Cs2Na2HfSe3S (P1) was studied in rev-vdW-DF2, where its average electron effective mass equals 0.44 m_0.

BaMg7O8 (barium magnesium oxide) (P-6m2) was studied in AK13, where its average electron effective mass equals 0.39 m_0.

Within DFT (PBEsol), CsFeF6 (cesium iron fluoride) (R-3m) (remark: doubtful) is found to have an average electron effective mass of 5.49 m_0.

Within DFT (r2SCAN), Li3PTeSe3 (Cm) is found to have an average electron effective mass of 1.09 m_0.

Within DFT (r2SCAN), ordered Cd0.25Hg0.25Zn0.5Te (P-4m2) is found to have an average electron effective mass of 0.07 m_0.

Within rev-vdW-DF2, ordered ZrS2Br1.5Cl0.5 (P1) is found to have an average electron effective mass of 2.53 m_0.

Within DFT (PBEsol), BeZn3STe3 (R3m) is found to have an average electron effective mass of 0.24 m_0.

Within AM05, HHgOF (Pnma) is found to have an average electron effective mass of 0.38 m_0.